First-principles data

DFT-r2SCAN predicts that N at the O position (N_{O}) in sodalite-type ZnO (1 of 12 replaced) has a net spin magnetization integrated over the cell of 1 Bohr magnetons and a maximum local spin moment of 0.360 Bohr magnetons.
OFR2 predicts that Cu₂NiMg₄(0001) surface [R3̄m] (21.0 Å thin film) has a work function φ of 3.38 eV.
r2SCAN+SOC predicts that a neutral Mg monovacancy (V_{Mg}) in Rh₃MgB [Amm2] (supercell size: 30 atoms) has a N(E) within ~0.4 eV of E_F of 0.674 states/eV per atom.
DFT-HSE06 predicts that BaO₆Br₂ [C2/c] has a calculated band gap E_g of 6.17 eV.
DFT-PBEsol predicts that NbSi₂C₃ [Imm2] has a N(E) within ~0.2 eV of E_F of 0.398 states/eV per atom, a shear modulus (VRH average) of 85.25 GPa, a Young's modulus (Voigt–Reuss–Hill average) of 224.7 GPa, a polycrystalline Poisson's ratio ν (Hill average) of 0.318, a longitudinal acoustic velocity (polycrystalline average) of 8.463 km/s and a shear sound speed (polycrystalline) of 4.372 km/s.
DFT-HSE06 gives the (11-20) surface of Li3AcBi2 [P-3m1] (4.8 Å film) a conduction band minimum below the vacuum level of 2.74 eV.
DFT-PBEsol predicts that SnZr₂HfO₈ [P4̄2m] has a mean atomic volume of 11.0 A^3/atom.
r2SCAN+D3(BJ) gives W at the Pt position (W_{Pt}) in Cr3Si-type PtTi₃ (1 of 8 replaced) a N(E) within ~0.4 eV of E_F of 1.176 states/eV per atom.
rev-vdW-DF2 gives NbTiSi [P31m] a N(E) within ~0.4 eV of E_F of 0.798 states/eV per atom.
DFT-PBEsol predicts that PtTi₂ScN(1 0 0) surface [I4/mcm] (8.5 Å thin film) has a N(E) within ~0.2 eV of E_F of 0.722 states/eV per atom.
DFT-HSE06 predicts that the (11-20) surface of BaPtZnIn [R3m] (6.7 Å film) has a calculated band gap E_g of 0.00 eV.
DFT-r2SCAN gives AgPdSc [I4mm] a lattice parameter along the a axis of 3.447 Å and a lattice constant c of 8.918 Å.